Simulation summary

Compound & Space group & System & Method & Remark & Result \\
\hline
diamond cubic Si & Fd-3m & Au on Si's site next to interstitial O, charge 0, spin 1/2, about Cs symmetry, nucleus: Si with 3 Si at 2.33 to 2.36 Å and 1 Au at 2.42 Å, with the most spin, mean of 2 alike & DD-PBE0 on HSE06 geometries & - & net spin within the atom's Voronoi cell 0.167 electrons \\
N in-diffusion at Al/Sc-terminated Al$_{3}$Sc(111) & - & 1.1 N atoms/nm², from its most stable site on the surface to that up to 2.15 Å deep & rev-vdW-DF2 + harmonic transition-state theory & not checked against measurements & common logarithm of the first-order rate constant (s⁻¹) at 200 °C 9.5; common logarithm of the first-order rate constant (s⁻¹) at 300 °C 10.1; common logarithm of the first-order rate constant (s⁻¹) at 400 °C 10.6 \\